crystal	space group	functional	result
orthorhombic silver nickel oxide (Ag₂Ni₂O₅)	Fmmm	r²SCAN+U	worst-axis ρ0λ 123 ×10⁻¹⁶ Ω m²
monoclinic TaVPd₄ intermetallic	C2/m	r2SCAN	worst-axis ρ0λ 27.8 ×10⁻¹⁶ Ω m²
ZrTa2Te6	C2/m	r²SCAN+rVV10	worst-axis ρ0λ 69.8 ×10⁻¹⁶ Ω m²
tetragonal NbZnGa₂ intermetallic	I-4m2	r2SCAN	worst-axis ρ0λ 16.5 ×10⁻¹⁶ Ω m²
orthorhombic Sr₄TlSn₃ intermetallic	Pmm2	r2SCAN	worst-axis ρ0λ 356 ×10⁻¹⁶ Ω m²
orthorhombic Sr₂CuSbP	Cmc2₁	r²SCAN+rVV10	worst-axis ρ0λ 689 ×10⁻¹⁶ Ω m²
orthorhombic Sc₅Ge₂Te₂	Cmce	r2SCAN	worst-axis ρ0λ 34.5 ×10⁻¹⁶ Ω m²; spin polarization of the current 22 %
tetragonal chromium iron zinc nitride (Cr₂FeZnN)	P4/mmm	r2SCAN	worst-axis ρ0λ 261 ×10⁻¹⁶ Ω m²
orthorhombic lanthanum gold silicide (La₂Au₃Si₃)	Pmmn	r2SCAN	worst-axis ρ0λ 46.0 ×10⁻¹⁶ Ω m²
orthorhombic Nb₁₄RhPd intermetallic	Cmmm	r2SCAN	worst-axis ρ0λ 13.2 ×10⁻¹⁶ Ω m²
tetragonal Fe₃Co₅ intermetallic	I4mm	r2SCAN	worst-axis ρ0λ 8.97 ×10⁻¹⁶ Ω m²; spin polarization of the current 74 %
tetragonal barium strontium indium nitride (Ba₈SrIn₄N)	I4/m	r2SCAN	worst-axis ρ0λ 71.7 ×10⁻¹⁶ Ω m²